Calculated properties

According to PBEsol0, CuAlW₂O₈ (P3̄m1) has a photon energy at which the absorption coefficient reaches 10 μm⁻¹ of 4.780 eV, a reflectivity at 589 nm of 10.20 %, a n(589 nm) of 1.939, an extinction coefficient at 589 nm of 0.000, a n(193 nm) of 2.121 and an extinction coefficient at 193 nm of 0.132.